Task: estimate the ωB97M-V/SMD//B3LYP-D4 result for the second transition state in the aqueous cleavage of the Si-O bond of Si(OH)2-O in the ring Si(OH)2O(SiH2O)3 (a cluster model of SiO2) by OH⁻ with N(CH3)4⁺ (3 further explicit waters, etchant at 1 mol/L, its parts already together, associative path; at this point: Si-O breaks).
Answer: Wiberg bond index of the Si–O bond to the leaving group 0.22, IAO partial charge of the central Si 1.89 e and IAO charge on the leaving O -1.04 e

Task: estimate the r2SCAN result for a defect pair of a calcium dopant on a gallium site and a missing gallium atom (Ca_Ga–v_Ga) in beta-gallium oxide (Ga sites with 4 O ligands, mean bond length 1.84 Å, and 6 O ligands, mean bond length 2.00 Å, net spin moment 0 μB when the charge is -2 and 1 μB when it is -3, metastable geometry at charge -2) (remark: one charge is never the lowest (negative U); may be a broken-symmetry spin state; the pair isn't bound at some charges; an unsure charge correction; the host also self-traps holes; such energies were too low in their lab check).
Answer: vertical absorption energy for exciting a valence band electron to the defect at charge -2 1.82 eV

Task: estimate the r²SCAN ΔSCF on r²SCAN+rVV10 geometries result for a surface Hf atom (bonded to 5 O and F, and to O of the adsorbate; 3.3 Å below the adsorbate-free surface's top heavy atom) beside intact adsorbed acetylacetone (enol) on amorphous HfO2 with a surface fluorine density of 6.7 nm⁻² (coverage 0.84 × 10¹⁴ cm⁻²) (remark: its lab check passed, but had no case like this; one small patch, and a learned potential made the glass; the surface is metastable, as it has a lower form; less sure for a transition metal in a compound).
Answer: ΔEB(Hf 4f7/2) relative to the substrate line 0.69 eV, initial-state contribution to the Hf 4f7/2 core-level shift relative to the substrate peak 0.61 eV and ΔBE_final(Hf 4f7/2) vs. substrate peak 0.08 eV

Q: What does harmonic transition-state theory on RPBE//rev-vdW-DF2 give for the reaction Al(CH3CH(CH2)CH3)(Me-amd)* → Al(CH3CH(CH2)CH3)* + Me-amd* on Al-terminated NiAl(100) (Me-amd: N,N'-dimethylacetamidinate) (remark: DFT didn't follow the whole path)?
A: The log10 kf(200 °C) in s⁻¹ is 5.5, the log10 kf(300 °C) in s⁻¹ is 6.9, the log10 kf(400 °C) in s⁻¹ is 7.8 and the log₁₀(k_−1/s⁻¹), reverse step, per site with θ = 1 for each reacting adsorbate, T = 300 °C is 1.6.

Q: What does RPBE//rev-vdW-DF2 give for CH3CH2OH* → CH2CH2OH* + H* on Ir(111) precovered with 7.8 Cl/nm² (supercell area of 1.03 nm²) (remark: the layer rearranges into a higher form than its reference, and a lower one may exist; the barrier may be too high, as the path starts above the reactants' lowest state; the search may have missed a lower arrangement of the layer)?
A: The reverse activation barrier from the separately adsorbed products is 0.42 eV.

Q: What does LC-ωPBE-D3(BJ)/SMD//B3LYP-D4 give for the reaction of HF with Cd(OH)(H2O)2–SeH (model compound for CdSe) that cleaves the Cd–Se linkage in aqueous solution (3 additional explicit water molecules, 1 M etchant, pathway in which the metal first binds the incoming group) (remark: this method missed its lab check; includes the metal's uptake of water; the metal may hold too few waters)?
A: The Gibbs free energy of the reactant complex relative to the separated reactants at 25 °C is -41.3 kJ mol⁻¹, the G(TS1) − G(separated reactants) for Cd–F formation at 25 °C is -28.0 kJ mol⁻¹, the G_rel of the intermediate after coordination of a new non-water ligand to the metal and before bond cleavage (25 °C, reference: separated reactants) is -41.2 kJ mol⁻¹, the free-energy barrier height of TS2 vs. free reactants (Cd–O made, Cd–Se broken), 25 °C is 23.8 kJ mol⁻¹ and the Gibbs free energy of the product complex relative to the separated reactants at 25 °C is 8.5 kJ mol⁻¹.

Task: estimate the optB88-vdW//rev-vdW-DF2 result for CCHCHCHC* → CHCHCHC* + C* on Rh(100) (remark: the same calculation in rev-vdW-DF2 missed its lab check).
Answer: forward activation barrier from the adsorbed reactant 1.26 eV

Q: What does RPBE on r²SCAN geometries give for a tin dopant on a silicon site (Sn_Si) in rhodium silicide in Pnma (remark: not checked against measurements)?
A: The dissolution energy of Sn with elemental bulk Sn and Si as reference states is 1.41 eV.

Task: estimate the result of a mean-field microkinetic model on optB88-vdW//rev-vdW-DF2 (worse than guessing on published processes) for atomic layer deposition (thermal) of copper on Cu(111) from Cu(hfac)2 and then N2O (doses: 10 Pa for 2 s then 100 Pa for 10 s, with 5 s purges, hfac: hexafluoroacetylacetonate) (remark: this model missed its lab check; the precursor already loosens a ligand as it lands; the model has no sink for the precursor's carbon, so any that stays limits growth; saturation is unsure, as dense layers rebuild the surface; no growth of Cu, with solid CuO favoured; that may be false, as this functional puts deposition too far uphill).
Answer: net growth per cycle (GPC) of Cu at 300 °C 0.00 atoms/nm²

Q: What does r²SCAN+rVV10 give for the etch step *ZrCl + HCl(g) → *ZrCl-Cl + H (on 1 O), where Cl is shared with Zr (HCl splitting its H-Cl bond; once the site has reacted with 1 HCl) on clean m-ZrO2 (001) surface (cell area 1.07 nm²) (remark: not checked against measurements; no saddle was found; the surface is metastable, as it has a lower form)?
A: The activation barrier with respect to the path's initial configuration is 0.00 eV.

Q: What does RPBE//r²SCAN+rVV10 give for the reaction AsH3(g) + Cl* → AsH2* + HCl(g) (exchange with a surface group; the molecule's H atom bonds to the surface group's Cl atom, and the rest of the molecule stays on the surface) at a surface In atom on InSb (110) surface, otherwise clean (H* on an Sb next to the site, 1.80 nm² cell) (remark: not checked against measurements)?
A: The E_ads before reaction (negative = bound) is -0.08 eV, the reaction energy after desorption of the gaseous product, relative to the separated reactants is 0.56 eV, the reaction energy from separated reactants to adsorbed products, before desorption is 0.60 eV and the ΔE_des of the gaseous product is -0.04 eV.

Task: estimate the ωB97M-V//ωB97X-D3(BJ) result for the gas-phase formation of WH3Br2 and AlH2Br from WH2Br3 and AlH3 via ligand exchange.
Answer: Eckart-barrier tunneling enhancement factor at the highest saddle point at 100 °C 1, Eckart-barrier tunneling enhancement factor at the highest saddle point at 200 °C 1, Eckart-barrier tunneling enhancement factor at the highest saddle point at 300 °C 1 and Eckart-barrier tunneling enhancement factor at the highest saddle point at 400 °C 1